1. clean TiN (100) facet, reaction ZrCl4 → ZrCl3* + Cl*, cell footprint 1.16 nm²: r2SCAN+rVV10 Bader partial charge on the reacting Zr atom in the transition-state structure 1.97 e, Bader partial charge on the reacting Cl atom in the transition-state structure -0.73 e
2. oxidative addition reaction RhCl(CO) + SiH2Cl2 → Rh(SiH2Cl)Cl2(CO) in the gas phase: ωB97M-V//ωB97X-D3(BJ) (remark: this method missed its lab check on activation energies; a lower saddle may exist) 298 K enthalpy of the transition structure for elementary step 2 of 2 on the singlet PES relative to infinitely separated reactants -54.0 kJ/mol
3. Ca/h-BN (one Ca atom, pristine unsupported monolayer): rev-vdW-DF2 on r2SCAN+rVV10 geometries (remark: the same calculation in r2SCAN+rVV10 missed its lab check) E_b at the lowest-energy site, relative to the free atom (positive = bound) 0.21 eV, transition-state energy relative to the isolated atom, for passage through the sheet 7.50 eV
4. amorphous Ta2O5 surface with an OH density of 4.7 nm⁻², 3-hexyne adsorbed, cell footprint 1.27 nm²: transition-state theory on optB88-vdW//r2SCAN+rVV10 (remark: not checked against measurements; one patch of a glass that a learned potential made; the slab has a lower form) Arrhenius parameter E_a of molecular desorption at 250 °C 0.99 eV, log10 of the first-order rate constant for molecular desorption in s⁻¹ at 150 °C 5.3, log10 of the first-order rate constant for molecular desorption in s⁻¹ at 250 °C 7.6, log10 of the first-order rate constant for molecular desorption in s⁻¹ at 350 °C 9.1, log10 of the first-order rate constant for molecular desorption in s⁻¹ at 450 °C 10.2
5. the reaction SiOCH3* → CH3O* + Si* on Si-terminated HfSi(210) (axes b < c < a): r2SCAN+rVV10//rev-vdW-DF2 (remark: not checked against measurements) surface reaction energy ΔE, each adsorbate in its own cell -0.29 eV
6. the Cu vacancy on Al/Cu-terminated C2/m CuAl(20-1), ideal cut, cell with β = 125°: DFT (r2SCAN) (remark: not checked against measurements; a lower path may exist; a lower form of the defect may exist; another, rearranged cut of this plane is lower; this ideal face wouldn't be stable in equilibrium) Vineyard hopping prefactor ν, [0-10] direction 30 THz, magnitude of the imaginary frequency at the saddle point, along [0-10] 1.7 THz
7. unsupported r-HfO2(111) film (R3, 5 cation layers), indexed on a 5.1 × 5.1 × 5.1 Å cell, at -1.5% biaxial strain, bare, faces named by its polarization as cut: r2SCAN+rVV10 (remark: not checked against measurements; the film left that phase as it relaxed, and what it became depends on the search) (E_slab − N·E_bulk)/(2A), with E_bulk at the same strain as the slab 1.159 J m⁻², energy relative to the unstrained bulk monoclinic (P21/c) phase 517.0 meV per cation, vacuum level difference between the polar faces (positive minus negative) 0.00 eV
8. atomistic model 2 of SiO2 on the (001) surface of silicon, Si atom (bonded to 2 O at 1.64 to 1.65 Å and 2 Si at 2.39 to 2.41 Å; 1.6 Å from the defect's centre; 1.4 Å into the Si from the interface) at a regular Si-Si bond with added H (charge -1; 1.6 Å into the Si from the interface) in a stack: PBEsol ΔSCF on HSE06 geometries (remark: atoms' shifts narrowly missed their lab check; one small model of the interface; the frozen core made Si's shifts 12% too large in test molecules) Si 2p binding energy minus its mean over interior atoms of the silicon without the defect 0.63 eV, Si 2p binding energy shift due to initial-state effects, relative to the line averaged over the silicon interior before the defect is introduced 0.06 eV, ΔBE(Si 2p), final-state term, w.r.t. mean line inside defect-free Si 0.57 eV
9. interstitial Si inside the layer of free-standing monolayer MoSi2N4: dielectric-dependent range-separated hybrid r2SCAN (remark: such values missed their lab check) (2+/+) level relative to the valence band maximum -0.11 eV, (2+/+) level's depth below the conduction band minimum 2.96 eV, defect level ε(+2/+1) with respect to the vacuum level -6.14 eV
10. aqueous half-reaction [VO2(H2O)4]⁺ + e⁻ ⇌ [VO(OH)2(H2O)2] + H2O: PBE0-D3(BJ)/SMD//B3LYP-D4 with no outer waters and a literature proton hydration energy (remark: the same calculation in ωB97M-V/SMD missed its lab check; the method's mean absolute error on like measurements is 0.38 V) standard half-cell reduction potential versus SHE 0.94 V
11. gaseous SiOFBr⁻, doublet, anion of: bromofluorooxosilicon: ωB97X-D3(BJ) net Hirshfeld spin population at the F site 0.06, net Hirshfeld spin population at the Br site 0.15
12. initially bare NiSi(010), in the setting Pnma, whose b is the shortest axis, after adsorbing 7.1 F per nm², reaction HF(g) → F(surface) + 1/2 H2(g), 1.13 nm² cell: rev-vdW-DF2//r2SCAN+rVV10 (remark: not checked against measurements; a rebuilt layer, which a real surface needn't reach; the starting surface has a lower form) average reaction energy from zero to this coverage -1.46 eV
13. amorphous SiO2 surface with an OH density of 4.1 nm⁻², reaction O-H* + O-HfI3* → (O)2HfI2* + HI (later ligand exchange; following O-H* + HfI4 → O-HfI3* + HI; the grafted Hf is bonded to one O and one OH of the surface), cell cross-section 1.45 nm² parallel to the surface: ωB97M-V//r2SCAN+rVV10 (remark: not checked against measurements; one patch of a glass that a learned potential made) energy change of reaction, final state = separated products 0.64 eV, reaction energy to the separated products at the best site found 0.57 eV, reaction energy to the adsorbed products, before desorption 0.17 eV, product desorption energy 0.47 eV
14. polar orthorhombic (Pca21) HfO2 with Sr on 6.25% of the cation sites and compensating vacancies on 3.12% of the O sites, with the dopants filling adjacent cation planes in turn, normal to the polar phase's c axis, stress-free, Hf30Sr2O62 cell: r2SCAN+rVV10 (remark: not checked against measurements) ε_∞ (mean) 4.62
15. amorphous InGaZnO4 surface with an OH density of 6.9 nm⁻², reaction O-AlMe(OiPr)* + H2O → O-Al(OH)(OiPr)* + CH4 (co-reactant's ligand exchange; following O-H* + AlMe2(OiPr) → O-AlMe(OiPr)* + CH4; the grafted Al is bonded to two O of the surface), cell cross-section 1.16 nm² parallel to the surface: transition-state theory on r2SCAN+rVV10 (remark: this method missed its lab check on barriers; one patch of a glass that a learned potential made) log10 of the reaction rate per free site in s⁻¹ from the gas at 1 Torr and 200 °C -1.7, log10 of the reaction rate per free site in s⁻¹ from the gas at 1 Torr and 300 °C -1.1, log10 of the reaction rate per free site in s⁻¹ from the gas at 1 Torr and 400 °C -0.6, log10 of the rate constant in s⁻¹ from the adsorbed state at 100 °C -3.6, log10 of the rate constant in s⁻¹ from the adsorbed state at 200 °C -0.2, log10 of the rate constant in s⁻¹ from the adsorbed state at 300 °C 2.0
16. neutral N atom interacting with a neutral Pb atom in vacuum, ΔE = E_pair − ΣE_atom, lowest electronic state identified: scalar-relativistic ωB97M-V (remark: not checked against measurements; lacks spin-orbit coupling, which matters here) interaction energy at a separation of 0.8 Å 183.4 eV, interaction energy at a separation of 0.9 Å 113.7 eV, interaction energy at a separation of 1 Å 70.98 eV, interaction energy at a separation of 1.1 Å 43.82 eV, interaction energy at a separation of 1.2 Å 26.29 eV, interaction energy at a separation of 1.3 Å 14.98 eV